First-principles data

Formula; Space group; Case; Functional; Remark; Energy with respect to the ferromagnetically initialized state [meV per Ni atom]
Ni; Fm-3m; no spin; DFT (PBEsol); doubtful: it includes the strain energy of another functional's geometry; 48.74